Simulation summary

formula	symmetry	lab value	functional	result
hexagonal MnHoO3	No. 185	-	PBE+U	aggregate shear modulus 61.6 GPa; Young's modulus (isotropic average) 162 GPa; isotropic Poisson's ratio 0.317; single-crystal elastic constant C11 196 GPa; single-crystal elastic constant C12 114 GPa; single-crystal elastic constant C13 111 GPa
monoclinic La2O6S	No. 15	Debye temperature 360 K (powder, calorimetric, common value for Y, La, Eu compounds, ±50 K)	r²SCAN+rVV10	longitudinal sound speed 5.64 km/s; shear sound velocity 2.82 km/s; Θ_D 393 K